Computed values

TiNF on N/Ti-terminated TiN(100); rev-vdW-DF2; smallest bond length between Ti of the adsorbate and N of the surface 1.91 Å; minimum Ti(ads)-Ti(surf) bond distance 2.74 Å; smallest bond length between F of the adsorbate and Ti of the surface 2.14 Å; smallest bond length between N of the adsorbate and Ti of the surface 1.81 Å; d(Ti–F) in the adsorbate 1.99 Å; d(Ti–N) in the adsorbate 1.81 Å
gas-phase EI fragmentation SnOCl + e⁻ → [SnCl]⁺ + O + 2e⁻; B2GP-PLYP-D3(BJ)//ωB97X-D3(BJ) (remark: not checked against measurements); thermochemical threshold at 0 K 10.42 eV
the aqueous cleavage of the Si-O bond of Si(CH3)2(OH)-OH (a cluster model of a low-k organosilicate) by HF, 3 further explicit waters, etchant at 1 mol/L, associative path; r2SCAN-D4/SMD//B3LYP-D4 (remark: this method missed its lab check); largest free energy barrier at 25 °C measured from the reactants or any preceding minimum 77.3 kJ mol⁻¹; per-bond log10 TST rate (rate in s⁻¹) for 1 M etchant at T = 25 °C -0.7
Rh(cyclo[C(CHCH3)CHCHCHCH])(CO)2 adsorbed on Rh(111); rev-vdW-DF2 (remark: a ligand is bound by another atom than usual; some starts fell apart, so it may be short-lived); net adsorbate charge (Bader partitioning of the electron density) -0.52 e; ΔWF on adsorption, 1.57 nm² per adsorbate -0.63 eV; maximum harmonic vibrational wavenumber of the adsorbate 3098 cm^-1
a-InGaO (In:Ga = 2:1), O atom (bonded to 1 In and 2 Ga; 2.86 Å from the defect) at interstitial H (charge +1; as a hydroxyl; nearest metals Ga at 2.4 Å, In at 2.7 Å, Ga at 2.8 Å, Ga at 3.0 Å and In at 3.2 Å); LAK on r2SCAN geometries (remark: such values missed their lab check; a learned potential made the glass); C_Q(¹⁷O) 5.37 MHz
hydrogen loss from adsorbed SiH2Br2 (SiH2Br2* → SiHBr2* + H*) on the Si/Ti-terminated C54-TiSi2(131) slab with bulk axes a < b < c; r2SCAN+rVV10//rev-vdW-DF2 (remark: not checked against measurements; an adsorbate has partly split); surface reaction energy ΔE, each adsorbate in its own cell -0.49 eV
(101) face of alpha-cristobalite (SiO2) bearing 4.9 silicon-bonded CH3 groups per square nanometer, surface C atom (bonded to 3 H, and to C of the adsorbate; 1.0 Å above the adsorbate-free surface's top heavy atom) beside reacted hexafluorobutadiene (turned into C5H3F6 (with CH3 from the slab, on Si)), coverage 0.61 per nm²; r2SCAN+rVV10 (remark: other products may be lower); internuclear distance of the carbon-hydrogen bond 1.09 Å; d(C_surf–C_ads) 1.50 Å
gas-phase reaction SiFCl3 → SiCl3 + F; PBE0-D3(BJ); length of the Si-F bond to the dissociating ligand before dissociation 1.575 Å; Σ(Wiberg-Mayer bond orders) to the leaving ligand 0.66; inverse compliance constant of the breaking bond 575 N/m; Q_Bader(L), L = leaving ligand, reactant geometry -0.85 e; vertical electronic dissociation energy (unrelaxed fragments) 623 kJ mol⁻¹
clean Ta(110), ordered monolayer of the thiol C6H6S (R-SH → RS* + ½ H2, R = phenyl), 3.72 molecules per nm², 2 per cell; r2SCAN+rVV10 on rev-vdW-DF2 geometries (remark: not checked against measurements); substrate work function before coating 5.01 eV
isolated Mn⁰–Pd⁰ atom pair, lowest electronic state found, relative to the separate atoms; scalar-relativistic r2SCAN (remark: not checked against measurements); interaction potential at an internuclear distance of 1.2 Å 44.10 eV; interaction potential at an internuclear distance of 1.3 Å 27.67 eV; interaction potential at an internuclear distance of 1.4 Å 16.99 eV; interaction potential at an internuclear distance of 1.5 Å 9.724 eV; interaction potential at an internuclear distance of 1.6 Å 5.043 eV; interaction potential at an internuclear distance of 1.8 Å 0.027 eV
corundum (Al2O3), pair made of a N-on-O substitution and H in an interstitial position, charge +1, spin 1/2, about C1 symmetry; PBEsol on HSE06 geometries; spin population summed over all Al atoms 0.03 electrons; spin population summed over all H atoms 0.03 electrons; spin population summed over all N atoms 0.51 electrons; spin population summed over all O atoms 0.43 electrons
isolated Ru⁰–Pb⁰ atom pair, lowest electronic state found, head-on collision, by centre-of-mass energy; scalar-relativistic PBE0 (remark: not checked against measurements; lacks spin-orbit coupling, which matters here); r_min(E = 1 eV) 2.020 Å; r_min(E = 3 eV) 1.931 Å; r_min(E = 10 eV) 1.760 Å; r_min(E = 30 eV) 1.538 Å; r_min(E = 100 eV) 1.259 Å
HONO⁻(g) → N(OH)⁻(g) + O(g), parent molecule: nitrous acid; ωB97M-V//ωB97X-D3(BJ) (remark: not checked against measurements); dissociation energy at 0 K 5.99 eV
unsupported (111) nanosheet comprising 3 cationic layers of orthorhombic Pca21-Hf0.5Zr0.5O2, polar axis c, Hf and Zr in alternate planes, 1×2 cell, with 1 × (O²⁻ added on the positive face and O²⁻ taken off on the negative face) per 91 Å² cell; HSE06 on r2SCAN+rVV10 geometries (remark: not checked against measurements; the k-mesh can miss a band edge); E_ea relative to the bulk conduction-band edge (positively polarised face) 2.36 eV; electron affinity of the P− face measured from the bulk E_C 2.17 eV
Ge–H bond cleavage in the germanium cluster model Ge(GeH3)2F-H by OH⁻ in aqueous solution, 3 further explicit waters, etchant at 1 mol/L, associative path; ωB97M-V/C-PCM//B3LYP-D4 (remark: this method missed its lab check; rough, as its top isn't a saddle; ωB97M-V's barriers for Ge and SiGe are far above those from measured etch rates); largest free energy barrier at 25 °C measured from the reactants or any preceding minimum 105.3 kJ mol⁻¹; per-bond log10 TST rate (rate in s⁻¹) for 1 M etchant at T = 25 °C -5.6
surface reaction N2H4(ads) → 2 NH2(ads) on Ru(0001) with 1.9 preadsorbed Cp ligands per nm², 1.59 nm² cell; harmonic transition-state theory on RPBE//rev-vdW-DF2 (remark: any barrier to entering the layer is left out); log10 of the reactive sticking coefficient at 300 °C, neglecting site blocking by the layer -4.9
In2O3 (Ia-3) with Sn on 6.25% of the In sites (1.9×10²¹ cm⁻³), periodic array of neutral dopants, site beside 6 O, at the undoped r2SCAN lattice, site symmetry -3, no spin-orbit coupling; r2SCAN (remark: not checked against measurements; another form is close in energy, and other methods may prefer it); Fermi velocity relative to that of the undoped band, corrected for supercell zone folding 1; spectral weight of the unfolded band at the Fermi surface 98 %; Sn-projected weight of the band at E_F 4.0 %; Fermi-surface band character from the original atom on the dopant site, before substitution 3.5 %
C at the Ir(111)‖3C-SiC(111) coincidence interface, SiC being Si-terminated, one solute atom per 0.77 nm², matched at 4:3 surface cells, rotated by 30°, SiC strained by 1.9% and 1.9%; RPBE (remark: the same calculation in r2SCAN missed its lab check; an idealized interface, with no sites tried inside the SiC; the conductor would break within itself first); effect of solute on work of separation, per solute atom, Rice-Wang (positive = cohesion-enhancing, negative = embrittling), Ir-side fracture surface carrying the solute -1.42 eV
the gas-phase dissociative electron attachment e⁻ + C2H3F → CH2=CF⁻ + H, parent molecule: fluoroethylene; PBE0-D3(BJ)//ωB97X-D3(BJ) (remark: not checked against measurements); thermochemical threshold at 0 K 3.31 eV
wurtzite ZnO doped with 50% Mg on the cation sites, (0001) film at -2% biaxial strain, one quasi-random Zn24Mg24O48 cell, uniform polarization reversal through the layered hexagonal structure; r2SCAN+rVV10; volume per cation at the transition state 20.78 Å3; transition-state c/a ratio 1.489; computed band-gap energy (at the transition state) 2.81 eV
fluorinated (-111) surface of monoclinic HfO2 with 18.3 fluorine atoms per square nanometer, one impact of a neutral 25 eV H atom, incident along the normal, aimed at a point 0.1 Å from the highest Hf atom, on a line that passes 0.54 Å from F 1.8 Å above the top and 0.10 Å from Hf at the top, slab at 0 K, depths below the host's highest atom, negative above it; r2SCAN molecular dynamics (remark: one trajectory, not a mean); instantaneous penetration depth of the projectile at 5.9 fs -1.08 Å; instantaneous penetration depth of the projectile at 6.9 fs -0.74 Å; instantaneous penetration depth of the projectile at 7.9 fs -0.49 Å; instantaneous penetration depth of the projectile at 9 fs -0.81 Å; instantaneous penetration depth of the projectile at 11.9 fs -2.01 Å; instantaneous penetration depth of the projectile at 13.9 fs -2.82 Å
HF2⁻-mediated Ge–O bond scission in the GeO2 model cluster GeF3-OGe(OH)3 in water, 3 further explicit waters, etchant at 1 mol/L, associative path; ωB97M-V/SMD//B3LYP-D4 (remark: this method missed its lab check); ΔG_RC relative to isolated reactants (T = 25 °C) 18.9 kJ mol⁻¹; Gibbs free energy at 25 °C of adduct intermediate Int1 referenced to the infinitely separated reactants -57.9 kJ mol⁻¹; G(TS2) − ΣG(isolated reactants) for the Ge–O bond-forming step at 25 °C -50.7 kJ mol⁻¹; ΔG(IM2) relative to isolated reactants (adduct, T = 25 °C) -82.2 kJ mol⁻¹; ΔG(separated reactants → TS3, 25 °C) for Ge–O cleavage coupled with 3 H transfers -46.1 kJ mol⁻¹; ΔG_PC relative to isolated reactants (T = 25 °C) -102.5 kJ mol⁻¹
polar Pca2₁ phase of Hf0.5Zr0.5O2 with 6.25 cat.% Ce, (111) film at -3% biaxial strain, one quasi-random Hf15Zr15Ce2O64 cell; r2SCAN+rVV10 (remark: not checked against measurements); mean static dielectric constant at fixed strain 23.2; static relative permittivity ε_r along the film normal at constant strain 25.0; ε_∞ (mean) 5.05; κ along the long axis a (static, fixed strain) 19.7; strain-clamped static dielectric constant ε_bb 23.9; clamped static relative permittivity along the polar axis c 25.9
amorphous InGaZnO4 with 6.9×10¹⁴ OH/cm², reaction O-SnBr3* + H2O → O-SnBr2(OH)* + HBr (co-reactant's ligand exchange; following O-H* + SnBr4 → O-SnBr3* + HBr; the grafted Sn is bonded to two O of the surface), 1.16 nm² cell; transition-state theory on ωB97M-V//r2SCAN+rVV10 (remark: r2SCAN+rVV10 missed its lab check on barriers; a lower path may exist; one patch of a glass that a learned potential made; the barrier may be largely the molecule's release from another site; the products lie above the transition state; the saddle may be that of another motion); base-10 logarithm of the per-site rate (s⁻¹, per free site) of barrier crossing from the gas at 1 Torr and 200 °C -3.5; base-10 logarithm of the per-site rate (s⁻¹, per free site) of barrier crossing from the gas at 1 Torr and 300 °C -2.3; base-10 logarithm of the per-site rate (s⁻¹, per free site) of barrier crossing from the gas at 1 Torr and 400 °C -1.5; base-10 logarithm of the rate constant (s⁻¹) at 100 °C, with the adsorbed state as the initial state -6.7; base-10 logarithm of the rate constant (s⁻¹) at 200 °C, with the adsorbed state as the initial state -2.3; base-10 logarithm of the rate constant (s⁻¹) at 300 °C, with the adsorbed state as the initial state 0.6